Simulation summary

Task: estimate the r2SCAN molecular dynamics result for a knocked-on indium atom in ordered In0.5Ga0.5As (near-[001] kick (about 3° off) in CuAu-ordered zinc blende, 144-atom cell, T = 0 K, struck atom bonded to 4 As, 50° from the nearest bond, line passing 2.0 Å from the As atom 1.7 Å ahead) (remark: not checked against measurements; from the kinematics of one head-on collision with a free atom).
Answer: minimum xenon ion kinetic energy to reach the recoil threshold for any stable defect 18.1 eV and minimum incident electron energy to transfer the threshold displacement energy (any surviving defect) 595 keV

Q: What does r2SCAN molecular dynamics give for a knocked-on aluminum atom in AlF3 (α-AlF3 (PKA with 6 bonded F), 176 atoms, 0 K, recoil ~3° off [11-20], angle to closest bond 38°, closest approach of the path 0.2 Å to the Al atom 4.8 Å ahead) (remark: not checked against measurements; from the kinematics of one head-on collision with a free atom)?
A: The minimum xenon ion kinetic energy to reach the recoil threshold for any stable defect is 104 eV and the minimum incident electron energy to transfer the threshold displacement energy (any surviving defect) is 490 keV.

Task: estimate the r2SCAN molecular dynamics result for a knocked-on tungsten atom in WS2 (2H phase, S coordination 6, 150 atoms, 0 K, r2SCAN+rVV10 a and c, Miller-Bravais recoil direction [0.69 0.31 -1 -0.51], 31° from the nearest bond, impact parameter 1.2 Å relative to the S atom 2.1 Å ahead) (remark: not checked against measurements; from the kinematics of one head-on collision with a free atom).
Answer: minimum xenon ion kinetic energy to reach the recoil threshold for any stable defect 16.9 eV and minimum incident electron energy to transfer the threshold displacement energy (any surviving defect) 779 keV